{"formula": "Ga4PAs2Sb", "sg": "P3m1", "xc": "MACE-MPA-0+D3(BJ) (machine-learned potential)", "Voigt–Reuss–Hill shear modulus [GPa]": 33.21, "Young's modulus (Voigt–Reuss–Hill average) [GPa]": 85.94, "C11 [GPa]": 108.2, "C12 [GPa]": 47.09, "C13 [GPa]": 41.45, "C33 [GPa]": 154.7}
{"formula": "BAlP2", "sg": "P-4m2", "case": "+1.5% shear strain between [110] and [001]", "xc": "PBEsol", "lowest zone-centre optic mode frequency (negative when imaginary) [cm-1]": 178.3}
{"formula": "KGaCuAs2", "sg": "P-4m2", "xc": "PET-OMAD-S (machine-learned potential)", "remark": "without LO-TO splitting", "highest Γ-point phonon frequency [cm-1]": 242}
{"formula": "Na2ZnSiO4", "sg": "Pc", "case": "+2.4% biaxial strain in the (001) plane, other dimensions held", "xc": "r2SCAN", "mean in-plane stress (negative in compression) [GPa]": 3.704}
{"formula": "ZrNbN2", "sg": "P4/mmm", "case": "+1.2% biaxial strain in the (001) plane", "xc": "MACE-MPA-0 (machine-learned potential)", "volume per atom [Å3/atom]": 11.8}
{"formula": "AgLi₂CuS₂", "sg": "P6̄m2, No. 187", "xc": "PBEsol", "calculated bandgap [eV]": 0.21}
{"formula": "MoSSe", "case": "sheet", "xc": "PBEsol", "remark": "doubtful", "EA [eV]": 3.60}
{"formula": "Pb₃HfZr₂O₉", "sg": "Cmmm, No. 65", "xc": "SCAN", "remark": "doubtful", "me* [m_0]": 0.31}
{"formula": "monoclinic GaAlO₃", "xc": "WC", "remark": "doubtful: it includes the strain energy of another functional's geometry", "formation enthalpy [eV/atom]": -2.45}
{"formula": "ordered HgS₀.₂Se₀.₈", "sg": "R3m, No. 160", "case": "under uniaxial strain of +2% in the [0001] direction", "xc": "PBEsol", "volume per atom [Å3/atom]": 28.5}
{"formula": "Cu₃GeO₄", "sg": "Cm, No. 8", "case": "in the unit cell of Sn₃GeO₄", "xc": "rev-vdW-DF2", "DOS within ~0.2 eV of EF [states/eV per atom]": 0.768}
{"formula": "rocksalt lutetium monosulfide", "sg": "Fm3̄m, No. 225", "xc": "r2SCAN+D4", "calculated bandgap [eV]": 0.00}
{"formula": "In₂Ga₂NSb₃", "sg": "R3m, No. 160", "xc": "r2SCAN", "formation enthalpy [eV/atom]": 0.15}
{"formula": "ordered Ge₁.₅Si₁.₅N₄", "sg": "Pm, No. 6", "case": "-3% (001) biaxial strain, out-of-plane dimension fixed", "xc": "HSE06@PBE", "calculated smallest direct gap [eV]": 5.084}
{"formula": "rock-salt PbTe", "sg": "Fm-3m", "observed": "smallest direct gap = 0.32 eV (rocksalt, 300 K)", "xc": "GW (G0W0 from PBE)", "calculated smallest direct gap [eV]": 1.128}
{"formula": "Ta₃SnS₆", "sg": "P6₃/mcm, No. 193", "case": "-1% isotropic strain within the (0001) plane", "xc": "PBE", "volume per atom [Å3/atom]": 21.1}
{"formula": "Mg₂ZnO₃", "sg": "P3m1, No. 156", "case": "+1.6% isotropic strain within the (0001) plane", "xc": "rigid-ion Morse (force field)", "volume per atom [Å3/atom]": 11.9}
{"formula": "ordered HgSe₀.₅Te₀.₅", "sg": "P4̄m2, No. 115", "xc": "PET-OMat-S (machine-learned potential)", "volume per atom [Å3/atom]": 33.9}
{"formula": "tungsten ditelluride (WTe₂)", "case": "two-dimensional (2D) nanosheet, +1.5% equibiaxial in-plane strain", "xc": "LDA", "EA [eV]": 3.96}
{"formula": "Eu₈CoAl₃", "sg": "P6₃mc, No. 186", "xc": "PBE+U", "a-axis length [Å]": 11.07, "unit-cell parameter c [Å]": 7.384}
{"formula": "LiRuGa2", "sg": "Fm-3m", "xc": "PBE+SOC", "calculated bandgap [eV]": 0.00}
{"formula": "HfZrTi₂N₄", "sg": "Cmme, No. 67", "xc": "LAK", "remark": "doubtful: it includes the strain energy of another functional's geometry", "energy difference ΔE with respect to the I4̄m2 ordered configuration [meV per atom]": -5.291}
{"formula": "PbSiP₂", "sg": "P3m1, No. 156", "case": "-0.8% isotropic strain within the (0001) plane", "xc": "PBE+D3(BJ)", "(0001) out-of-plane strain [%]": 0.327}
{"formula": "AgCuRu2", "sg": "Pmmm", "xc": "optB86b-vdW", "DOS within ~0.2 eV of EF [states/eV per atom]": 1.260, "Fermi-surface average of vF [10⁵ m/s]": 3.269}